DFT results

Compound; Case; Method; Remark; Ga 1s XPS binding energy shift (initial-state approximation) referenced to the mean of all Ga sites in the defect-free film [eV]; Initial-state contribution to the Ga 1s binding energy shift, referenced to the same atom with no defect present [eV]
amorphous Ga-Zn oxide (Ga:Zn = 1:1); "Ga atom (bonded to 4 O; 3.55 Å from the defect) at an O vacancy with one H 3.9 Å away (charge -1; as H on metal; the missing O was bonded to 3 Ga; the metals nearest to the vacant site are Ga at 1.3 Å, Ga at 1.5 Å, Zn at 1.8 Å, Zn at 3.2 Å and Zn at 3.3 Å)"; DFT (r2SCAN); "not checked against measurements; a learned potential made the glass; metals trap two of the electrons; without the cell's charged background, about 0.2 eV higher per unit of positive charge; with the core hole its sign may differ"; -0.21; -0.37
amorphous indium gallium zinc oxide with an atomic ratio of In:Ga:Zn = 1:2:1; "Ga atom (bonded to 4 O; 3.69 Å from the defect) at an O vacancy (charge 0; the missing O was bonded to 1 In, 1 Ga and 1 Zn; nearest metals Ga at 1.7 Å, In at 1.8 Å, Zn at 1.9 Å, Ga at 3.7 Å and In at 4.0 Å)"; DFT (r2SCAN); "not checked against measurements; a learned potential made the glass; with the core hole its sign may differ"; -0.18; 0.15
amorphous-phase Ga2O3; "Ga atom (bonded to 5 O; to 4 O without the defect; 3.81 Å from the defect) at an O vacancy holding two H (charge 0; as two H on metals; the missing O was bonded to 3 Ga; nearest metals Ga at 1.7 Å, Ga at 2.1 Å, Ga at 2.9 Å, Ga at 3.2 Å and Ga at 3.5 Å)"; DFT (r2SCAN); "not checked against measurements; a learned potential made the glass; with the core hole its sign may differ"; 0.32; 0.25
indium gallium oxide (amorphous, 1 In per 5 Ga); "Ga atom (bonded to 5 O; 3.68 Å from the defect) at an O vacancy holding one H (charge -1; as H on metal; the missing O was bonded to 3 Ga; nearest metals Ga at 1.8 Å, Ga at 1.8 Å, Ga at 2.0 Å, Ga at 3.3 Å and Ga at 3.6 Å)"; DFT (r2SCAN); "not checked against measurements; a learned potential made the glass; metals trap two of the electrons, and in HSE06 such forms are almost never as stable as charge +1; without the cell's charged background, about 0.2 eV higher per unit of positive charge; with the core hole its sign may differ"; 0.26; -0.15